Calculated properties

Q: What does PBEsol give for ScZr2As [Cmcm]?
A: The E_form is -0.76 eV/atom.

Q: What does HSE06+D3(BJ) give for alpha-elemental nitrogen [Pa-3] (-1.2% strain applied along the [110] axis) (remark: doubtful)?
A: The hole effective mass (harmonic mean over directions) is 8.194 m₀.

Q: What does HISS give for gadolinium oxytelluride [I4/mmm]?
A: The computed bandgap energy is 1.98 eV.

Task: estimate the r2SCAN+D4 result for MgZnGa2Al2O8 [Imm2] (-1.5% biaxial strain in the (001) plane).
Answer: computed direct gap E_g,dir 4.412 eV